Calculated properties

formula  symmetry  case  functional  result
Sr2ZnN2  I4/mmm  +2% biaxial strain in the (100) plane, other dimensions held  PET-OMAD-S+D3(BJ) (machine-learned potential)  energy relative to the unstrained cell 8.263 meV/atom; mean in-plane stress, positive in tension 3.512 GPa
Mg2SnGeO6  R3  -  AM05  calculated smallest direct gap 2.347 eV